Task: estimate the DFT (r2SCAN) result for diffusion of indium-site gallium via indium vacancies in zinc-blende indium monophosphide (path: the lowest for long-range travel, charge -3) (remark: this method missed its lab check).
Answer: lowest principal value of the saddle's elastic dipole less the ground state's orientation average (positive if it expands the crystal) -3.4 eV, middle principal value of the saddle's elastic dipole less the ground state's orientation average (positive if it expands the crystal) -1.6 eV and highest principal value of the saddle's elastic dipole less the ground state's orientation average (positive if it expands the crystal) 4.6 eV

Q: What does DFT (r2SCAN) give for interstitial calcium diffusion in zinc-blende Si0.5Ge0.5 (space group F-43m, cubic) (an ordered alloy, path: the lowest for long-range travel, charge +2) (remark: not checked against measurements)?
A: The lowest principal value of the saddle's elastic dipole less the ground state's orientation average (positive if it expands the crystal) is -8.5 eV, the middle principal value of the saddle's elastic dipole less the ground state's orientation average (positive if it expands the crystal) is 8.0 eV and the highest principal value of the saddle's elastic dipole less the ground state's orientation average (positive if it expands the crystal) is 8.0 eV.

Q: What does DFT (r2SCAN) give for O migration by the interstitial mechanism in NiSi2 (space group Fm-3m) (path: the lowest for long-range travel) (remark: not checked against measurements)?
A: The lowest principal value of the saddle's elastic dipole less the ground state's orientation average (positive if it expands the crystal) is -9.4 eV, the middle principal value of the saddle's elastic dipole less the ground state's orientation average (positive if it expands the crystal) is -3.3 eV and the highest principal value of the saddle's elastic dipole less the ground state's orientation average (positive if it expands the crystal) is 3.5 eV.

Q: What does DFT-PBEsol give for diffusion of silicon-site arsenic via silicon vacancies in 4H-carborundum (space group P63mc, hexagonal) (path: the lowest for long-range travel, charge +1) (remark: a change of spin could lower the barrier; a rival form or path lies close; not checked against measurements)?
A: The lowest principal value of the saddle's elastic dipole less the ground state's orientation average (positive if it expands the crystal) is -6.5 eV, the middle principal value of the saddle's elastic dipole less the ground state's orientation average (positive if it expands the crystal) is 20.8 eV and the highest principal value of the saddle's elastic dipole less the ground state's orientation average (positive if it expands the crystal) is 24.8 eV.